compound  case  method  remark  result
amorphous In-Ga-Zn-O (In:Ga:Zn = 1:4:1)  Ga atom (bonded to 4 O; 3.02 Å from the defect) at interstitial H (charge +1; as a hydroxyl; nearest metals Ga at 2.3 Å, Zn at 2.4 Å, Zn at 2.4 Å, Ga at 2.7 Å and Ga at 3.0 Å)  LAK on r2SCAN geometries  such values missed their lab check; a learned potential made the glass  quadrupole interaction constant C_Q of the ⁷¹Ga nucleus -19.3 MHz
amorphous gallium zinc oxide with an atomic Ga:Zn ratio of 5:1  Ga atom (bonded to 4 O at 1.79 to 1.89 Å) (the higher in coupling of 2 such), quenched sample no. 3, free of defects  HSE06 on r2SCAN geometries  such values missed their lab check; a learned potential made the glass  quadrupole interaction constant C_Q of the ⁷¹Ga nucleus -21.3 MHz
amorphous Ga-Zn oxide (Ga:Zn = 2:1)  Ga atom (bonded to 4 O; 3.37 Å from the defect) at interstitial H (charge -1; as H on metal; nearest metals Zn at 1.7 Å, Ga at 1.7 Å, Ga at 2.8 Å, Ga at 3.0 Å and Ga at 3.4 Å)  LAK on r2SCAN geometries  such values missed their lab check; a learned potential made the glass; usually not the lowest form at this charge  quadrupole interaction constant C_Q of the ⁷¹Ga nucleus 7.3 MHz
amorphous indium gallium oxide with an atomic In:Ga ratio of 1:2  Ga atom (bonded to 4 O; 3.95 Å from the defect) (the lower in coupling of 2 such) at interstitial H (charge -1; as a hydroxyl; nearest metals Ga at 2.5 Å, In at 2.7 Å, Ga at 3.1 Å, In at 3.2 Å and Ga at 3.2 Å)  HSE06 on r2SCAN geometries  such values missed their lab check; a learned potential made the glass; the structure isn't a minimum in HSE06; metals trap two of the electrons, and in HSE06 such forms are almost never as stable as charge +1; includes a lasting rearrangement of the glass  quadrupole interaction constant C_Q of the ⁷¹Ga nucleus 14.1 MHz
a-Ga₂O₃  Ga atom (bonded to 5 O; to 6 O without the defect; 2.09 Å from the defect) at an O vacancy (charge +2; the missing O was bonded to 4 Ga; nearest metals Ga at 2.0 Å, Ga at 2.1 Å, Ga at 2.5 Å, Ga at 2.7 Å and Ga at 3.1 Å)  LAK on r2SCAN geometries  such values missed their lab check; a learned potential made the glass  quadrupole interaction constant C_Q of the ⁷¹Ga nucleus -19.1 MHz
amorphous indium gallium oxide with an atomic In:Ga ratio of 1:5  Ga atom (bonded to 5 O; 3.72 Å from the defect) at an O vacancy holding two H (charge +2; as one H on metal and a hydroxyl; the missing O was bonded to 3 Ga; nearest metals Ga at 1.9 Å, Ga at 2.2 Å, Ga at 2.3 Å, In at 3.5 Å and Ga at 3.7 Å)  HSE06 on r2SCAN geometries  such values missed their lab check; a learned potential made the glass  quadrupole interaction constant C_Q of the ⁷¹Ga nucleus 13.7 MHz
amorphous InGaZnO4 of low density (5.24 g/cm³)  Ga atom (bonded to 4 O; 3.69 Å from the defect) at interstitial H (charge +1; as a hydroxyl; nearest metals Zn at 2.5 Å, Zn at 2.6 Å, Ga at 3.3 Å, Zn at 3.4 Å and In at 3.4 Å)  DFT (r2SCAN)  such values missed their lab check; a learned potential made the glass; includes a lasting rearrangement of the glass  quadrupole interaction constant C_Q of the ⁷¹Ga nucleus -30.0 MHz; ηQ 0.48
amorphous indium gallium oxide with an atomic In:Ga ratio of 1:1  Ga atom (bonded to 4 O; 3.70 Å from the defect) at an O vacancy holding two H (charge +2; as one H on metal and a hydroxyl; the missing O was bonded to 3 Ga; nearest metals Ga at 1.9 Å, Ga at 2.0 Å, Ga at 2.4 Å, In at 3.3 Å and Ga at 3.3 Å)  DFT (r2SCAN)  such values missed their lab check; a learned potential made the glass  quadrupole interaction constant C_Q of the ⁷¹Ga nucleus 18.8 MHz; ηQ 0.51
amorphous gallium zinc oxide with an atomic Ga:Zn ratio of 1:1  Ga atom (bonded to 5 O; to 4 O without the defect; 3.56 Å from the defect) at interstitial H (charge -1; as H on metal; nearest metals Zn at 1.6 Å, Zn at 1.7 Å, Ga at 2.8 Å, Ga at 3.3 Å and Zn at 3.4 Å)  LAK on r2SCAN geometries  such values missed their lab check; a learned potential made the glass; usually not the lowest form at this charge; includes a lasting rearrangement of the glass  quadrupole interaction constant C_Q of the ⁷¹Ga nucleus -10.2 MHz
amorphous In-Ga-Zn-O (In:Ga:Zn = 3:2:1)  Ga atom (bonded to 5 O; 2.45 Å from the defect) at interstitial H (charge +1; as a hydroxyl; nearest metals Ga at 2.4 Å, In at 2.6 Å, Ga at 2.7 Å, Ga at 2.7 Å and In at 3.2 Å)  HSE06 on r2SCAN geometries  such values missed their lab check; a learned potential made the glass  quadrupole interaction constant C_Q of the ⁷¹Ga nucleus -18.2 MHz
amorphous In-Ga-Zn-O (In:Ga:Zn = 2:3:1)  Ga atom (bonded to 4 O at 1.84 to 1.94 Å), quenched sample no. 4, free of defects  DFT (r2SCAN)  such values missed their lab check; a learned potential made the glass  quadrupole interaction constant C_Q of the ⁷¹Ga nucleus 16.1 MHz; ηQ 0.83